Calculated properties

rev-vdW-DF2 run on NH2NH(ads) on F-precovered Mo(321) with an F areal density of 10.8 × 10^14 cm⁻², surface cell area 1.11 nm² finished: shortest bond from adsorbate N to surface Mo = 2.11 Å, N-H bond length within the adsorbate = 1.03 Å, N-N bond length within the adsorbate = 1.44 Å